stack of MoSe2, WSe2 and WSe2 (bottom to top) in AbA CaC BcB stacking, sites lettered from the bottom, anions in capitals, strained to a common lattice; r2SCAN+rVV10 (remark: not checked against measurements); net electron transfer from layer 1 to the overlying layer 2: -2.58 ×10¹² cm⁻²; net electron transfer from layer 2 to the overlying layer 3: -1.34 ×10¹² cm⁻²
vdW heterostructure of one WS₂ layer atop two MoS₂ layers stacked AbA CaC AbA, sites lettered from the bottom, anions in capitals, strained to a common lattice; r2SCAN+rVV10 (remark: not checked against measurements); net electron transfer from layer 1 to the overlying layer 2: -1.80 ×10¹² cm⁻²; net electron transfer from layer 2 to the overlying layer 3: 0.79 ×10¹² cm⁻²